Simulation summary

PBE gives the (11-20) surface plane of rhombohedral LaGaO3 (R-3c, no. 167) (slab thickness = 5.6 Å) a surface energy of 0.8 J/m2. PET-MAD-S 1.6 (machine-learned potential) predicts that the (001) surface of SrZrO3 (Pnma) (5.8 Å film) has a surface energy of 1.2 J/m2.